Sc5Rh4Si10 (P4/mbm): theory against experiment

Band gap
- calculated, r²SCAN: 0.00 eV
- expt.: 0 eV (a metal, no gap)

Superconducting temperature
- calculated, PBEsol, by Allen and Dynes formula: 6.5 K
- calculated, PBEsol, by McMillan's formula: 6.2 K
- calculated, PBEsol: 5.7 K
- expt.: 8.54 K
- expt.: 8.5 K (Sc5Co4Si10 type, tetragonal)